Compound & Space group & System & measured & Functional & Remark & Result \\
\hline
beta-molybdenum digermanide(001) & I4/mmm & 12.3 Å film & - & PBE+rVV10L & doubtful: it includes the strain energy of another functional's geometry & surface formation energy 1.7 J/m2 \\
elemental gallium-I(010) & - & 11.5 Å film & Ga (Cmce): work function 4.12 eV (photoelectric) & PBEsol & - & work function Φ 4.5 eV \\